| Compound | Space group | System | Method | Remark | Theoretical minimum direct band gap [eV] | experiment |
|---|---|---|---|---|---|---|
| magnesium oxide | - | -2.4% biaxial strain in the (001) plane | GW (G₀W₀@LDA) | - | 7.504 | unstrained MgO (rocksalt, Fm-3m): band gap = 7.5 eV (approximate value) |
| LiBiGe2O6 | P4/mmm | at 6 GPa | HSE06+D3(BJ) | - | 3.869 | - |
| hafnium germanate | Pmn2_1 | - | r²SCAN | - | 2.738 | - |
| WMoO6 | Imma | - | PBE0@PBE | - | 2.389 | - |
| HfPtSi | F-43m | - | HSE06@PBE | - | 2.687 | - |
| Ge2BiSbTe5 | Cm | - | rev-vdW-DF2 | doubtful: the gap is so narrow that the bands may be crossed or inverted | 0.188 | - |
| tetragonal BaTiO3 | P4mm | -1% uniaxial strain along [001] | GW (G₀W₀@LDA) | - | 3.909 | unstrained BaTiO3 (tetragonal, P4mm): smallest direct gap = 3.05 eV (single crystal, 298 K, from k^2 extrapolation, optical absorption edge) |
| silver perrhenate | I4_1/a | +3.6% biaxial strain in the (100) plane, other dimensions held | HSE06@PBE | - | 4.212 | - |
| ordered NaTa0.5Nb0.5O3 | R3 | - | WC | - | 2.797 | - |
| MgGa2SiO6 | P-6m2 | at 4.5 GPa | PBEsol | - | 1.074 | - |
| Ba2OFCl | Cmme | - | HSE06@PBE | - | 4.592 | - |
| Li2ZrTeO6 | R3 | - | GW (G₀W₀@PBEsol) | - | 5.231 | - |